When hafnium(IV) silicate (HfSiO<sub>4</sub>) (space group P2<sub>1</sub>) is calculated with HSE06@PBE, the theoretical E<sub>g</sub> is 6.42 eV. Experimentally, HfSiO4 (amorphous) has a band gap of 6.0 eV.